DFT results

At the r2SCAN on r2SCAN+rVV10 geometries level, one He atom in vitreous SiO2 (remark: not checked against measurements; a learned potential made the glass) shows an overall permeation barrier along the optimal minimum-energy path (MEP) through the glass, referenced to the isolated gas species (5-cell median) of 0.23 eV and an energy barrier for diffusion along the easiest path through the glass (highest point minus lowest-energy site, median of 5 supercells) of 0.23 eV.